DFT results

Within DFT-PBEsol, hexagonal CeRhIn [P-62m, no. 189] (-0.75% equibiaxial strain in (0001)) is found to have a density of states within about 0.2 eV of the Fermi level of 1.602 states/eV per atom, an energy relative to the unstrained cell of 0.906 meV/atom and a mean in-plane stress, positive in tension of -0.564 GPa.
rhombohedral Hf$_{2}$Mo$_{3}$ [R-3m, no. 166] was studied in r2SCAN+SOC, where its density of states within about 0.2 eV of the Fermi level equals 0.872 states/eV per atom.